First-principles data

| Compound | Space group | Functional | Remark | Alloy formation enthalpy from the Cmmm parent compounds Y2Cu2Sn and Y2Ag2Sn [meV atom⁻¹] |
|---|---|---|---|---|
| Y4Cu3AgSn2 | Cm, no. 8 | DFT (PBEsol) | doubtful: the cell and its end members may not have kept one structure | 11.95 |
| Y4CuAg3Sn2 | Cm, no. 8 | DFT (LDA) | doubtful: it includes the strain energy of another functional's geometry | 7.814 |